{"compound": "La-Pd-Zn compound La2PdZn", "space_group": "Amm2", "method": "rev-vdW-DF2", "DOS within ~0.2 eV of E_F [states/eV per atom]": 1.054, "average electron speed at the Fermi level [10⁵ m/s]": 2.382}